Computed values

InN (P63mc) with Se on 6.25% of the N sites (2.0×10²¹ cm⁻³) (periodic array of neutral dopants, at the undoped r2SCAN lattice, no spin-orbit coupling) was studied in TASK on r2SCAN geometries (remark: not checked against measurements), where its band velocity renormalization v/v_undoped at the Fermi surface (corrected for Brillouin-zone folding) equals 0.99, its band-unfolding weight on the Fermi surface equals 87 %, its Se character of the band at the Fermi surface equals 1.5 % and its projection of the pristine host band onto the atom the dopant replaces, at the Fermi surface equals 3.9 %.

anatase TiO₂ (I41/amd) with Cl/(Cl+O) = 3.12% (1.8×10²¹ cm⁻³) (periodic neutral dopants, r2SCAN lattice of the undoped material, dopant site symmetry m, SOC not included) was studied in TASK on r2SCAN geometries (remark: not checked against measurements), where its band velocity renormalization v/v_undoped at the Fermi surface (corrected for Brillouin-zone folding) equals 0.84, its band-unfolding weight on the Fermi surface equals 86 %, its Cl character of the band at the Fermi surface equals 0.2 % and its projection of the pristine host band onto the atom the dopant replaces, at the Fermi surface equals 0.1 %.